First-principles data

wurtzite aluminium nitride (space group #186), missing N atom neighboring a substitutional Sc impurity at the Al site, charge -2, spin 1/2, about C1 symmetry, nucleus: Al with 3 N at 1.95 to 1.97 Å, 2.81 Å from the atom with the most spin
functional: PBEsol on HSE06 geometries
quadrupole coupling eQVzz/h of ²⁷Al: -7.27 MHz
net spin on the atom (in its Voronoi cell): 0.122 electrons